Simulation summary

Crystal, Case, Functional, Result
β-silicon nitride, "O substituting for N adjacent to an O interstitial (O_{N}–O_{i}), charge 0, spin 1/2, on the N site with 3 Si at a mean 1.73 Å, about Cs symmetry, nucleus: N with 3 Si at 1.77 Å, 2.22 Å from the atom with the most spin", HSE06, isotropic hyperfine parameter A_iso of ¹⁴N 20.6 MHz; axial part b of the ¹⁴N hyperfine interaction (A∥ = a_iso + 2b) 15.8 MHz; ¹⁴N NQCC -0.57 MHz; EFG asymmetry parameter η 0.54; ∫(ρ↑ − ρ↓) dV over the atom's Voronoi cell 0.282 electrons; PAW-sphere s spin population of the atom 0.011 electrons
gallium(III) nitride, "B substituting for Ga adjacent to interstitial N (B_{Ga}–N_{i}), charge +2, spin 1/2, about Cs symmetry, nucleus: N with 1 N at 1.39 Å and 2 Ga at 2.00 to 2.01 Å, 1.39 Å from the atom with the most spin, mean of 2 alike", HSE06, isotropic hyperfine parameter A_iso of ¹⁴N 2.34 MHz; axial part b of the ¹⁴N hyperfine interaction (A∥ = a_iso + 2b) 7.03 MHz; ¹⁴N NQCC 4.61 MHz; EFG asymmetry parameter η 0.49; ∫(ρ↑ − ρ↓) dV over the atom's Voronoi cell 0.119 electrons; PAW-sphere s spin population of the atom 0.002 electrons
aluminum nitride, "interstitial N (N_{i}), charge +2, spin 1/2, about C1 symmetry, nucleus: N with 4 Al at 1.82 to 1.91 Å, 3.64 Å from the atom with the most spin", PBEsol on HSE06 geometries, isotropic hyperfine parameter A_iso of ¹⁴N 5.31 MHz; axial part b of the ¹⁴N hyperfine interaction (A∥ = a_iso + 2b) 1.83 MHz; ¹⁴N NQCC -0.40 MHz; ∫(ρ↑ − ρ↓) dV over the atom's Voronoi cell 0.034 electrons